Calculated properties

At the PBE0-D3(BJ)/SMD//B3LYP-D4 level, the aqueous cleavage of the Si-O bond of Si(OH)2-O in the ring Si(OH)2O(SiH2O)2 (a cluster model of strained SiO2) by F⁻ with NH4⁺ (3 additional explicit water molecules, 1 M preassociated etchant, associative pathway) (remark: this method missed its lab check) shows an effective activation Gibbs energy at 25 °C (maximum rise above the lowest preceding minimum, reactants included) of 45.9 kJ/mol and a log10 k (Eyring, per bond, k in s⁻¹, 25 °C, 1 M preassociated etchant) of 4.7.